Simulation summary

According to Boltzmann equation in PET-OMat, on a structure that the potential relaxed and DFT didn't, LiAlC2O6 (R-3, #148) (temperature: 300, grain: 20) has a mean lattice thermal conductivity in grains of 20 nm at 300 K by the Boltzmann equation in a learned potential of 3.83 W/(m K). According to G₀W₀@r2SCAN, silicon monosulfide (Cmc21, #36) has a calculated least direct gap by G0W0 with spin-orbit coupling of 1.26 eV and a calculated excess of the least direct gap over the band gap by G0W0 with spin-orbit coupling of 0.10 eV. At the DFT-HSE06 level, Ag2BeSnS4 (I-4, #82) (wavelength: 248) shows a refractive index at 248 nm on HSE06's bands of 2.81 and a birefringence at 248 nm on HSE06's bands of 0.192. According to DFT-HSE06, chalcopyrite BeSnAs2 (I-42d, #122) has a least vertical distance from the electrons' band to the next, near its edge, in HSE06, up to 5 eV of 0.12 eV. At the r2SCAN+rVV10 level, Cs6PbSe4 (P63mc) (remark: without LO-TO splitting) shows a highest zone-center phonon frequency of 144 cm-1. According to r2SCAN, without spin-orbit coupling, over all directions, Li2SnGeS4 (I-42m) has a mean electron effective mass of 0.39 m_e. According to DFT-r2SCAN, Ga2VO4 (Imma, #74) has a net magnetic moment of 0.00 μB/atom. According to r2SCAN+U, NiFeO(PO4) (Pnma, #62) has a shear modulus of 62 GPa and a Young's modulus of 165 GPa. According to r2SCAN+rVV10, the (112) surface of cristobalite-like GeSe2 (I-42d) has a surface energy of 0.50 J/m2. At the DFT-HSE06 level, thallium(I) phosphate (P63, #173) shows a calculated least direct gap of 3.57 eV. At the Boltzmann equation in r2SCAN+U level, Mg2FeO4 (Cmmm, #65) shows a share of the lattice thermal conductivity that is tunnelling between modes at 300 K by the Boltzmann equation in r2SCAN+U of 1.14 % and a mean width of the phonons, as a share of their frequency, at 300 K by the Boltzmann equation in r2SCAN+U of 0.90 %. According to DFT-r2SCAN, strontium tellurite (P21/c, #14) has a shear modulus of 28 GPa and a Young's modulus of 71 GPa. At the r2SCAN+rVV10 level, the HgGeSe (100) surface (P21/m, #11) shows a surface energy of 0.37 J/m2. At the r2SCAN+rVV10 level, the KScS2 (10-14) surface (R-3m, #166) shows an ionization energy of 4.96 eV. At the DFT-r2SCAN level, Nd4Pd3Ga (Pmm2, #25) shows a bulk modulus of 73 GPa. At the DFT-HSE06 level, AgHg2AlTe4 (I-42m, #121) shows a calculated least direct gap of 0.92 eV. At the TASK level, Cs3Au3As2 (R-3m, #166) shows a calculated excess of the least direct gap over the band gap in TASK of 0.21 eV. At the G₀W₀@r2SCAN (with r2SCAN's spin-orbit coupling added) level, Lu3B5O12 (Pmna) shows a calculated least direct gap by G0W0 with spin-orbit coupling of 8.22 eV and a calculated excess of the least direct gap over the band gap by G0W0 with spin-orbit coupling of 0.05 eV. According to DFT-r2SCAN, the (001) surface of In2AsP (P-4m2) has a surface energy of 0.85 J/m2. At the DFT-r2SCAN level, Ti2SnSi3 (Pmmn, #59) shows a formation energy of -0.32 eV/atom. According to Boltzmann transport at a constant relaxation time (r2SCAN's bands fitted to HSE06's, with spin-orbit coupling), CdGa4Sb4S (R3m) (temperature: 900, bands: hse06, doping: 19) has a Seebeck coefficient with 10¹⁹ holes per cm³ at 900 K from the bands alone of 268 μV/K, a conductivity mass with 10¹⁹ holes per cm³ at 900 K of 0.37 mₑ, a complexity factor with 10¹⁹ holes per cm³ at 900 K of 0.6, a peak power factor with holes at 900 K for 10 fs of 14.6 μW/(cm K²), a peak power factor with holes at 900 K for 10 fs along the best axis of 19.9 μW/(cm K²) and a ratio of the best axis's peak power factor with holes at 900 K to the worst axis's at that doping of 5.3. At the r2SCAN+rVV10 level, 3R graphite (carbon) shows a bulk modulus of 164 GPa. As measured, C (cubic, Fd-3m) has a bulk modulus of 442 GPa (298 K). According to DFT-r2SCAN, KNdO2 (R-3m, #166) has a formation energy of -2.85 eV/atom. According to r2SCAN+rVV10, HgSnSe (Cmme, #67) has a spin polarisation of the current, negative for the minority spin of 0.00 %, a root-mean-square Fermi velocity of 9.46 10⁵ m/s, a lowest plasma frequency of any direction of 2.90 eV, a resistivity times mean free path of 44.9 10⁻¹⁶ Ω m², a resistivity times mean free path, along the best axis of 32.8 10⁻¹⁶ Ω m² and a resistivity times mean free path, along the worst axis of 55.4 10⁻¹⁶ Ω m². According to r2SCAN+rVV10, the Hg2ReO5 (11-1) surface (P-1, #2) has an ionization energy of 7.40 eV. At the DFT-r2SCAN level, Mn5Al (Cmmm) (no spin) shows a formation energy of 0.33 eV/atom. At the G0W0 with the Bethe-Salpeter equation (from r2SCAN) level, cesium tellurite (P321, #150) shows an energy of the lowest direct exciton by G0W0 and the Bethe-Salpeter equation of 4.49 eV and a calculated binding energy of the exciton that the optical gap counts of 1.67 eV. At the r2SCAN+rVV10 level, Sn2TeS2 (Ama2, #40) (remark: without scattering by electrons; metallic, and in good metals electrons carry most of the heat; the lattice part leaves out scattering by electrons, so may be too high) shows a lattice thermal conductivity along a at 300 K by the Boltzmann equation in r2SCAN of 0.86 W/(m K), a lattice thermal conductivity along b at 300 K by the Boltzmann equation in r2SCAN of 0.48 W/(m K), a lattice thermal conductivity along c at 300 K by the Boltzmann equation in r2SCAN of 0.51 W/(m K), a mean lattice thermal conductivity with one isotope of each element at 300 K by the Boltzmann equation in r2SCAN of 0.62 W/(m K) and a lattice thermal conductivity in its best direction at 300 K by the Boltzmann equation in r2SCAN of 0.86 W/(m K). At the DFT-r2SCAN level, the K3AuTe (041) surface (Cmcm, #63) shows a surface energy of 0.19 J/m2. According to DFT-r2SCAN, Sr4PdCu3 (Pmm2) has a phonon-limited resistivity at 300 K of 16.9 μΩ cm. At the DFT-HSE06 level, Mg6Se5S (P31m) shows a calculated least direct gap of 3.75 eV. At the Boltzmann equation in r2SCAN level, Mg2InPN4 (Pmn21, #31) shows a share of the lattice thermal conductivity that is tunnelling between modes at 300 K by the Boltzmann equation in r2SCAN of 0.57 %, a ratio of the best direction's lattice thermal conductivity to the worst's at 300 K by the Boltzmann equation in r2SCAN of 1.34, a lattice thermal conductivity in its worst direction at 300 K by the Boltzmann equation in r2SCAN of 25.14 W/(m K), a mean width of the phonons, as a share of their frequency, in r2SCAN at 300 K of 0.6 % and a mean lattice thermal conductivity in r2SCAN at 300 K of 30.7 W/(m K).